Simulation summary

r2SCAN gives AgHgPS3 (space group Cc) a ⟨d⟩ from the P site to its 3 NNs of 2.125 Å.